{"formula": "perovskite BaZrO3 with 1 Si for Zr in 8 formula units", "case": "stress-free, space group P1, pseudocubic axes a ≤ b ≤ c", "xc": "DFT-LDA", "remark": "not checked against measurements; functionals disagree on how polar it is; includes local shifts around the defects", "mean polar off-centring of zirconium along the a axis [angstrom]": 0.003, "average polar shift of Zr in the b direction [angstrom]": 0.000, "average Zr polar off-centering along c [angstrom]": 0.002, "formal-charge ionic polarization [μC cm⁻²]": 0.5}